Calculated properties

r²SCAN predicts that ThCr2Si2-type As<sub>2</sub>BaRh<sub>2</sub> has a density of states within about 0.2 eV of the Fermi level of 0.597 states/eV per atom.